[r²SCAN ΔSCF] zinc-blende Si0.5Ge0.5 (space group F-43m, no. 216), osmium substitutional on silicon, an ordered alloy, charge 0, atom: Ge with 1 Os at 2.38 Å and 3 Si at 2.41 to 2.42 Å, 2.4 Å from the defect (remark: such values missed their lab check; metastable, as the same atoms form a lower defect; one k-point can split like atoms by about 0.3 eV): core-level Ge 2p binding-energy shift (relative to the perfect crystal) = -0.28 eV, initial-state part of the Ge 2p shift (relative to the perfect crystal) = -0.24 eV, final-state (screening) part of the Ge 2p shift (relative to the perfect crystal) = -0.04 eV